Computed values

- amorphous phase of In-Ga-Zn-O with 2:3:1 cation stoichiometry, Ga atom (bonded to 4 O; 2.89 Å from the defect) at an O vacancy holding one H (charge +1; as H on metal; the missing O was bonded to 1 In and 2 Ga; nearest metals Ga at 1.8 Å, In at 2.2 Å, Ga at 2.9 Å, Ga at 3.4 Å and Ga at 3.6 Å): r2SCAN (remark: not checked against measurements; a learned potential made the glass; includes a lasting rearrangement of the glass; without the cell's charged background, about 0.2 eV higher per unit of positive charge; with the core hole its sign may differ) initial-state Ga 1s binding energy relative to the average for gallium in the defect-free film -0.18 eV, Ga 1s binding energy shift without final-state effects, relative to the same atom in the absence of the defect -0.08 eV
- amorphous InGaZnO4 (cooled at 270 K/ps), Ga atom (bonded to 4 O; 2.54 Å from the defect) at interstitial H (charge -1; as H on metal; nearest metals Ga at 1.7 Å, In at 2.3 Å, Ga at 2.5 Å, Ga at 2.6 Å and Zn at 3.1 Å): r2SCAN (remark: not checked against measurements; a learned potential made the glass; usually not the lowest form at this charge; without the cell's charged background, about 0.2 eV higher per unit of positive charge; with the core hole its sign may differ) initial-state Ga 1s binding energy relative to the average for gallium in the defect-free film -0.01 eV, Ga 1s binding energy shift without final-state effects, relative to the same atom in the absence of the defect -0.18 eV
- amorphous-phase Ga2O3, Ga atom (neighbours O at 1.93, 1.94, 2.00 and 2.05 Å; H at 1.65 Å; nearest metal Ga at 2.96 Å; 1.65 Å from the defect) at an O vacancy holding one H (charge +1; as H on metal; the missing O was bonded to 3 Ga; nearest metals Ga at 1.7 Å, Ga at 1.8 Å, Ga at 2.4 Å, Ga at 3.0 Å and Ga at 3.1 Å): r2SCAN (remark: not checked against measurements; a learned potential made the glass; includes a lasting rearrangement of the glass; without the cell's charged background, about 0.2 eV higher per unit of positive charge; with the core hole its sign may differ) initial-state Ga 1s binding energy relative to the average for gallium in the defect-free film 0.43 eV, Ga 1s binding energy shift without final-state effects, relative to the same atom in the absence of the defect 0.44 eV